Simulation summary

Crystal  Symmetry  System  Functional  Remark  Result
silanol-terminated SiO2 (α-cristobalite, (101) face) with 4.9 single ≡Si–OH sites per nm²  -  surface O atom (bonded to Si, and to Zn of the adsorbate; 0.4 Å below the adsorbate-free surface's top heavy atom) beside the adsorbed product of the step O-ZnCl* + Sb(SiMe3)3 → O-Zn(Sb(SiMe3)2)* + SiMe3Cl (earlier: ZnCl2 binds at O-H and loses Cl as HCl), coverage 0.61 per nm²  HSE06 ΔSCF on r2SCAN+rVV10 geometries  its lab check passed, but had no case like this; the product may have lower forms; less sure, as electrons probably drifted into a level that the hole pulls down  O 1s binding energy (referenced to the vacuum level of the adsorbate-free surface, calibrated to one measured line) 536.19 eV; oxygen 1s core-electron binding energy shift (ΔCEBE) from the same level in the substrate -1.77 eV
non-crystalline In–Ga–Zn oxide with [In]:[Ga]:[Zn] = 5:1:6  -  O atom (neighbours In at 2.16 Å (which has 5 O), In at 2.19 Å (6 O), In at 2.25 Å (6 O), In at 2.26 Å (6 O)), defect-free, quenched sample 6, 1 eV broadening, energy scale calibrated to ZnO's measured peak  LAK with a full core hole on r2SCAN geometries  such values missed their lab check; a learned potential made the glass  O K-edge onset energy (σ = 0.25 Mb) 531.90 eV; centre of gravity of the oxygen K-edge X-ray absorption spectrum over 528–548 eV 537.78 eV; O K-edge XAS peak position (1st of 2 peaks) 534.1 eV; O K-edge photoabsorption peak location (no. 2 of 2) 536.8 eV
cubic gallium arsenide (GaAs)  F-43m  Te substituting for As at the As-core 60° perfect dislocation, Burgers vector 1/2⟨110⟩, line along ⟨110⟩, glide plane (111), core structure: glide set, with a 5/7 ring and a single period, one defect per 16.0 Å of line  r2SCAN  -  Te nearest-neighbour distance at the dislocation core (q = +1) 2.61 Å; Loewdin partial charge of the tellurium atom at the dislocation core, for overall defect charge +1 0.30 e; core-centre distance of the minimum-energy site, charge +1 0.7 Å; ΔV/V (Voronoi) of its most favorable site in the clean core (q = +1) 8.7 %
non-crystalline In–Ga–Zn oxide with [In]:[Ga]:[Zn] = 10:1:1  -  Ga atom (bonded to 4 O at 1.80 to 1.87 Å), defect-free, quenched sample 6  r2SCAN with semicore states  such values missed their lab check; a learned potential made the glass  C_Q(⁷¹Ga) 16.7 MHz